DFT results

Formula & Space group & Method & Span between the two doping limits [eV] \\
\hline
Al2SbAs & I-42d & derived from HSE06, and from the study of doping limits (r2SCAN+rVV10, against HSE06's band edges) & 2.52 \\
Mg3Ga4Al2Te12 & C2 & derived from HSE06, and from the study of doping limits (r2SCAN, against HSE06's band edges) & 0.88 \\
Al2GeSe & I-42d & derived from HSE06+D3, and from the study of doping limits (r2SCAN, against HSE06's band edges) & 1.11 \\
MgZnO2 & P3m1 & derived from HSE06, and from the study of doping limits (r2SCAN, against HSE06's band edges) & 4.39 \\
HgCd2Se3 & Cc & derived from HSE06, and from the study of doping limits (r2SCAN+rVV10, against HSE06's band edges) & 1.61 \\
KNbW6S14 & P-6 & derived from HSE06, and from the study of doping limits (r2SCAN+rVV10, against HSE06's band edges) & 0.14 \\
Zn3Ga2Al4Se12 & C2 & derived from HSE06, and from the study of doping limits (r2SCAN+rVV10, against HSE06's band edges) & 0.60 \\
SrGaPO & R3m & derived from HSE06, and from the study of doping limits (r2SCAN+rVV10, against HSE06's band edges) & 2.51 \\
Li2InGaSi2Te2Se6 & P1 & derived from HSE06, and from the study of doping limits (r2SCAN+rVV10, against HSE06's band edges) & 0.72 \\
ZnTeO4 & P2/c & derived from HSE06, and from the study of doping limits (r2SCAN, against HSE06's band edges) & 1.96 \\
Cs11KMg2Ge16 & P21 & derived from HSE06, and from the study of doping limits (r2SCAN, against HSE06's band edges) & 0.69 \\
K2SbH & I4mm & derived from HSE06, and from the study of doping limits (r2SCAN+rVV10, against HSE06's band edges) & 0.94 \\
LiAgMgZn3Al2O8 & P1 & derived from HSE06, and from the study of doping limits (r2SCAN, against HSE06's band edges) & 0.30 \\
CsAlSi3As4 & P2 & derived from HSE06, and from the study of doping limits (r2SCAN, against HSE06's band edges) & 0.33 \\
GeSi7 & P-43m & derived from HSE06, and from the study of doping limits (r2SCAN, against HSE06's band edges) & 3.79 \\
Cs6MgGe8 & Pa-3 & derived from HSE06, and from the study of doping limits (r2SCAN, against HSE06's band edges) & 1.02 \\
Al4SiC4 & P63mc & derived from HSE06, and from the study of doping limits (r2SCAN, against HSE06's band edges) & -0.09 \\
Li3TaSe4 & P-43m & derived from HSE06, and from the study of doping limits (r2SCAN+rVV10, against HSE06's band edges) & 1.50 \\
CuP15 & P21/c & derived from HSE06, and from the study of doping limits (r2SCAN, against HSE06's band edges) & 0.62 \\
NaSi2P3 & C2/c & derived from HSE06, and from the study of doping limits (r2SCAN, against HSE06's band edges) & 1.56 \\
Zn8P2SeS3Br2 & P-4 & derived from HSE06, and from the study of doping limits (r2SCAN, against HSE06's band edges) & 0.54 \\
NaMg2InTe4 & Pmn21 & derived from HSE06, and from the study of doping limits (r2SCAN+rVV10, against HSE06's band edges) & 0.87 \\
Li3Al3SiTe4Se4 & P2 & derived from HSE06, and from the study of doping limits (r2SCAN+rVV10, against HSE06's band edges) & 0.72 \\
Zn2PI & I-42d & derived from HSE06, and from the study of doping limits (r2SCAN, against HSE06's band edges) & 1.29 \\
K3LiSi4 & P213 & derived from HSE06, and from the study of doping limits (r2SCAN+rVV10, against HSE06's band edges) & 0.70 \\
kesterite Ag2ZnSiS4 & - & derived from HSE06, and from the study of doping limits (r2SCAN, against HSE06's band edges) & 1.40 \\
HgCdO2 & R-3m & derived from HSE06, and from the study of doping limits (r2SCAN, against HSE06's band edges) & 3.19 \\
CaAlSnN3 & Pmc21 & derived from HSE06, and from the study of doping limits (r2SCAN, against HSE06's band edges) & 0.53 \\
YSiTe3 & P-1 & derived from HSE06, and from the study of doping limits (r2SCAN+rVV10, against HSE06's band edges) & 1.91 \\
AgZn2AlTeS3 & Pmn21 & derived from HSE06, and from the study of doping limits (r2SCAN, against HSE06's band edges) & 0.92 \\
ZnSc4Ga2SnS12 & P21 & derived from HSE06, and from the study of doping limits (r2SCAN, against HSE06's band edges) & 0.32 \\
AlSi29C29N & Cm & derived from HSE06, and from the study of doping limits (r2SCAN, against HSE06's band edges) & 2.22 \\